* NbWMoC3 (Cm): r2SCAN+SOC density of states within about 0.2 eV of the Fermi level 0.459 states/eV per atom
* orthorhombic Ni2Cr (#71), on the lattice of MoNi2: r²SCAN density of states within about 0.2 eV of the Fermi level 1.032 states/eV per atom, mean Fermi velocity 2.596 10⁵ m/s
* orthorhombic CuPSe (#31): PBEsol+SOC density of states within about 0.2 eV of the Fermi level 0.414 states/eV per atom
* ZrIrCoAl (F-43m), +2.4% biaxial strain in the (001) plane, other dimensions held: SCAN density of states within about 0.2 eV of the Fermi level 0.253 states/eV per atom, mean Fermi velocity 5.148 10⁵ m/s, spin polarisation near the Fermi level 99.54 %, largest spin moment on one atom 1.440 μB
* rhombohedral Pt3RhCa2 (#166), +4.5% shear strain between [1-100] and [0001]: PBEsol density of states within about 0.2 eV of the Fermi level 0.416 states/eV per atom, energy relative to the unstrained cell 7.794 meV/atom, shear stress 3.085 GPa
* TaPt2SSe5 (P3m1), +1.6% biaxial strain in the (0001) plane: SCAN density of states within about 0.2 eV of the Fermi level 0.263 states/eV per atom
* tetragonal AgNb8 (#139), +1% biaxial strain in the (001) plane: optB86b-vdW density of states within about 0.2 eV of the Fermi level 1.006 states/eV per atom
* hexagonal SnSc4N2Se (#187): r2SCAN+SOC density of states within about 0.2 eV of the Fermi level 0.349 states/eV per atom